First-principles data

formula & space group & functional & mean distance from the In site to its 6 nearest neighbours [Å] \\
\hline
LuInSi2O7 & C2 & r2SCAN meta-GGA & 2.177 \\
LuInNb2O8 & Cm & r2SCAN meta-GGA & 2.183 \\
Ge2BiInTe5 & Cm, No. 8 & r2SCAN meta-GGA & 3.100 \\
NaInAs2O7 & C2, No. 5 & r2SCAN meta-GGA & 2.151 \\
InScGe2O7 & C2, No. 5 & r2SCAN meta-GGA & 2.195 \\